According to r2SCAN-D4//PBE0-D3(BJ), the gas-phase reaction BiH2(vinyl) → BiH + C2H4 (remark: not checked against measurements; the products need a change of spin) has an activation enthalpy at 298 K (one step) of 101.6 kJ/mol.